First-principles data

DFT (r2SCAN) gives the NbNi₃/AlN(0001) metal-semiconductor junction an interfacial energy per unit area (γ_int) of 2.44 J m⁻². HSE06 with spin–orbit coupling gives the GaSb/Al₀.₅₆₂₅Ga₀.₄₃₇₅Sb interface on a (001) GaSb substrate a conduction band offset ΔEc (positive if lower in GaSb) of 0.392 eV, a valence band offset ΔEv (positive if lower in Al₀.₅₆₂₅Ga₀.₄₃₇₅Sb) of 0.251 eV, a calculated band gap of GaSb of 0.589 eV and a calculated band gap of Al₀.₅₆₂₅Ga₀.₄₃₇₅Sb of 1.232 eV.